Q: What does RPBE on r2SCAN geometries give for Li migration by the vacancy mechanism in RuTi in Pm-3m (on Ti's site, paired with a vacancy of Ti, rich limits set by the pure elements or spontaneous vacancies, ignoring other compounds) (remark: the same calculation in r2SCAN missed its lab check; may not be converged with the cell's size; an upper bound; diffusion in real samples may be far faster)?
A: The Ru-rich activation energy for diffusion via equilibrium vacancies is 4.77 eV and the Ti-rich activation energy for diffusion via equilibrium vacancies is 6.25 eV.

Q: What does harmonic transition-state theory on RPBE//rev-vdW-DF2 give for the MoO2(acac)2* to MoO(acac)2* + O* conversion on the (110) surface of molybdenum precovered with 4.6 hydrogen atoms per nm² (1.75 nm² cell, acac: acetylacetonate) (remark: may be too fast, as any rise to the separated fragments isn't counted)?
A: The log10 of the reactive uptake coefficient at 300 °C, excluding site blocking by the layer is 0.0.

Task: estimate the G0W0@ωB97X-D3(BJ)//ωB97X-D3(BJ) result for gaseous Ga(NH2)(NHtBu)2 (name: amidobis(tert-butylamido)gallium) (remark: not checked against measurements).
Answer: BE of occupied level 2 (levels counted from the highest, degeneracies grouped) 8.7 eV, BE of occupied level 3 (levels counted from the highest, degeneracies grouped) 9.7 eV, BE of occupied level 4 (levels counted from the highest, degeneracies grouped) 11.0 eV, BE of occupied level 5 (levels counted from the highest, degeneracies grouped) 11.3 eV, BE of occupied level 6 (levels counted from the highest, degeneracies grouped) 12.0 eV and BE of occupied level 7 (levels counted from the highest, degeneracies grouped) 12.2 eV

Task: estimate the r2SCAN+rVV10 in VASP result for MoO2Cl2 adsorbed on hydroxylated monoclinic ZrO2(-111), with 2.3 terminal OH, 2.3 bridging OH and 2.3 H2O per nm² (not dissociated, surface concentration 0.75E14 cm-2) (remark: not checked against measurements; a bond of the surface opens).
Answer: binding energy to the surface (negative if bound) -2.31 eV

Task: estimate the r2SCAN on HSE06 geometries result for Zr on C's site in C in Fd-3m (charge +1, spin 1/2, about Cs symmetry, nucleus: C with 4 C at 1.49 to 1.58 Å and 1 Zr at 2.54 Å, 1.49 Å from the atom with the most spin, mean of 2 alike) (remark: in a test radical the isotropic part was over 25% off the all-electron value).
Answer: ¹³C Fermi contact term a -3.74 MHz and dipolar ¹³C hyperfine coupling constant T (A∥ = a_iso + 2T) 3.14 MHz

Task: estimate the harmonic transition-state theory on rev-vdW-DF2 result for the reaction Mo(N(CH3)2)2* → Mo(N(CH3)2)* + N(CH3)2* on Mo/Si-terminated tetragonal MoSi2(110) (remark: this method missed its lab check on barriers).
Answer: log10 k_fwd (s⁻¹) at 200 °C -3.7, log10 k_fwd (s⁻¹) at 300 °C -0.8, log10 k_fwd (s⁻¹) at 400 °C 1.2 and lg(k_rev/s⁻¹) at 300 °C, site-normalised, unit coverages 5.4

Q: What does HSE give for the (H_i–Fe_Ga) defect complex in wurtzite GaN in P63mc, hexagonal (N↑ − N↓ equivalent to 5 μB at q = +1 and 4 μB at q = 0, higher-lying local minimum at q = 0) (remark: a lower electronic state was found; from an extrapolated curve; such barriers missed their lab check, and real ones can be far lower)?
A: The classical barrier for electron capture at charge state +1 (configuration-coordinate diagram) is 0.16 eV.

Task: estimate the ωB97X-D3(BJ) result for the gas-phase abstraction Ru(cymene)(tmm) + F → Ru(cyclo[C(C(CH3)2)CHCHC(CH3)CHCH])(tmm) + HF (cymene: p-cymene, tmm: trimethylenemethane).
Answer: q_Hirshfeld(Ru) in product 1 0.34 e, F-H bond length in the second product (bond formed by the reaction) 0.93 Å, MBO of the newly formed F–H bond in product 2 0.97 and F Hirshfeld charge (product 2) -0.22 e

Q: What does HSE06-D3(BJ)//r2SCAN+rVV10 give for the reaction La* + 3 Cl* + Hacnac(g) → La vacancy + LaCl2(acnac)(g) + HCl(g) (acnac = 4-iminopent-2-en-2-olate) at a top La atom (originally bonded to 8 Cl) on (10-10) LaCl3 (surface area of 1.96 nm² per cell) (remark: r2SCAN+rVV10 missed its lab check on which materials etch)?
A: The overall reaction energy per removed atom is 4.84 eV.

Task: estimate the HSE result for an O vacancy next to 2 substitutional N on 2 neighboring O sites, near the interface of amorphous Al2O3 on amorphous InGaZnO4 (0.6 Å into the a-Al2O3 from interface 1) (remark: one site in one model; one charge is only metastable; involves a charge at which two N have bonded as N2 or its anion; the defect moves or rebonds away from this site; includes a wider rearrangement of the stack; an unsure charge correction; this method missed its lab check).
Answer: thermodynamic charge-state transition energy (+6/+5) measured from the valence band top of amorphous InGaZnO4 4.60 eV

Task: estimate the r2SCAN+rVV10 result for free-standing rs-MgO(100) (bulk space group Fm-3m, thickness of 7 cation layers) (1 Be_Mg in a bare 3×3 cell of 79 Å², dopants in the first cation layer) (remark: not checked against measurements).
Answer: mean bond-vector displacement upon doping in cation plane 7 from the face nearest the dopants 0.00 Å

Task: estimate the HSE result for a regular C-O bond near the SiO2/4H-SiC(1-100) interface (0.4 Å into the amorphous SiO2 from interface 1, total charge 0, reaction: C-O + H2O → C-OH + H-O) (remark: one path at one site in one model; may include a change elsewhere in the stack; the reactants have a lower arrangement; the products have a lower arrangement; not checked against measurements).
Answer: reaction energy ΔEr (EFS − EIS) 0.54 eV

Q: What does HSE06 ΔSCF on r2SCAN+rVV10 geometries give for a surface Hf atom (bonded to 4 F and 4 O; 2.2 Å below the adsorbate-free surface's top heavy atom) beside intact adsorbed WF6 on fluorinated m-HfO2(-111) slab with 18.3 F atoms per nm² of surface (adsorbed at an areal density of 0.76/nm²) (remark: its lab check passed, but had no case like this; the surface is metastable, as it has a lower form; a bond of the surface opens; less sure for a transition metal in a compound)?
A: The Hf 4f7/2 binding energy shift relative to the substrate peak is 1.06 eV.

Task: estimate the r²SCAN result for Pd interface diffusion at the Cu(111) ∥ β-Si3N4(0001) CSL interface (near-coincidence 9:1 cell, rotated through 0°, Si3N4 layer under -0.3% and -0.3% in-plane strain) (remark: this method missed its lab check; an idealized interface).
Answer: sum of migration energy along [-101] and any defect formation energy 1.87 eV and sum of migration energy along [1-21] and any defect formation energy 1.87 eV

Q: What does HSE06 on r2SCAN geometries give for a Zn atom (bonded to 4 O; 2.44 Å from the defect) (the higher in coupling of 2 such) at interstitial H (charge +1; as a hydroxyl; nearest metals Zn at 2.4 Å, Zn at 2.4 Å, Zn at 2.5 Å, Zn at 2.6 Å and Zn at 2.8 Å) in amorphous Ga-Zn oxide (Ga:Zn = 1:5) (remark: such values missed their lab check; a learned potential made the glass; includes a lasting rearrangement of the glass)?
A: The ⁶⁷Zn quadrupolar coupling constant C_Q is 22.3 MHz.

Task: estimate the HISS result for the (V_Al–Ga_Al) defect complex in wurtzite AlN in P63mc, hexagonal (N↑ − N↓ equivalent to 1 μB at q = -2 and 0 μB at q = -3, higher-lying local minimum at q = -2) (remark: from an extrapolated curve; such barriers missed their lab check, and real ones can be far lower).
Answer: classical barrier for hole capture at charge state -3 (configuration-coordinate diagram) 2.12 eV

Task: estimate the PBEsol on HSE06 geometries result for the Ni_Ti defect in anatase TiO2 (charge -2, spin 1, about D2d symmetry, nucleus: Ni with 6 O at 2.01 to 2.09 Å, part of the defect and with the most spin) (remark: transition-metal guests' couplings missed their lab check; much of the isotropic part may be the PAW potential's error; the orbital term is left out, and may be large).
Answer: Fermi contact term for ⁶¹Ni 55.2 MHz

Q: What does PBEsol on HSE06 geometries give for the (Zn_Ga–N_O) defect complex in β-Ga2O3 (charge +2, spin 1, on the Ga site with 4 O at a mean 1.84 Å and the O site with 3 Ga at a mean 1.91 Å, about C1 symmetry, nucleus: O with 3 Ga at 1.85 to 1.94 Å, 2.68 Å from the atom with the most spin) (remark: the ground state is unsure)?
A: The isotropic hyperfine interaction with the oxygen-17 nucleus is -4.39 MHz, the electron–nuclear dipolar coupling constant T for ¹⁷O (A∥ = A_iso + 2T) is -2.90 MHz, the ¹⁷O NQCC is 5.47 MHz and the Voronoi spin population of the atom is 0.036 electrons.

Task: estimate the optB86b-vdW on r2SCAN geometries result for vacancy-mediated migration of Sn in AlIr in Pm-3m, cubic (starting from an Sn_Ir–V_Ir pair, whose minimum-energy arrangement puts Sn on the Al sublattice) (remark: the same calculation in r2SCAN missed its lab check; may not be converged with the cell's size).
Answer: diffusion activation energy at constant vacancy concentration 3.62 eV

Task: estimate the r2SCAN+rVV10 result for one Cl2 molecule in amorphous SiO2 of ordinary density, built by bond switching (at one cell's lowest site, centred 2.79 Å from the nearest atom of the undisturbed glass, closest contact Cl to O 3.02 Å) (remark: not checked against measurements; the glass is a bond-switching model).
Answer: incorporation energy E_inc (free-gas reference, negative means bound) -0.26 eV and change in zero-point energy on dissolution 0.03 eV

Q: What does HSE06 on r2SCAN geometries give for an O atom (bonded to 3 Ga at 1.82 to 1.91 Å) in amorphous ternary oxide containing indium and gallium in a mole ratio of 1 to 5 (pristine, quenched model 7) (remark: such values missed their lab check; a learned potential made the glass)?
A: The C_Q(¹⁷O) is 4.97 MHz.

Task: estimate the CCSD(T)//ωB97X-D3(BJ) result for the gas-phase dissociation GeMe3(NMe2) → GeMe2(NMe2) + CH3 (remark: not checked against measurements).
Answer: BDE at 0 K 3.34 eV

Task: estimate the GGA-PBEsol result for the band of the symmetric Si-C stretch of CH3 bonded to Si (one mode per cell) at the reacting site after the step O-H* + SiMe3(NMe2) → O-SiMe3* + HNMe2 on (OH + H)/GaAs(110) at full coverage (one OH atop each surface Ga, one H atop each surface As) (in-plane cell area of 1.4 nm²) (remark: not checked against measurements; the product may have lower forms; rough, from few k-points).
Answer: total in-plane IR intensity per cell (both components added) 5.4 km/mol

Task: estimate the PBEsol ΔSCF on HSE06 geometries result for a Si atom (bonded to 3 Si at 2.35 to 2.51 Å; 2.0 Å from the defect's centre; 6.2 Å into the Si from the interface) at a Si vacancy (charge 0; 7.7 Å into the Si from the interface) in a stack of SiO2/Si(001) stack compressed biaxially by 1.5% (remark: atoms' shifts narrowly missed their lab check; one small model of the interface; the frozen core made Si's shifts 12% too large in test molecules).
Answer: Si 2p core-level shift relative to the mean binding energy inside defect-free Si 0.10 eV, initial-state Si 2p CLS vs. the mean line of the defect-free Si interior 0.49 eV and screening contribution to the Si 2p binding-energy shift with respect to the average inside the silicon without the defect -0.39 eV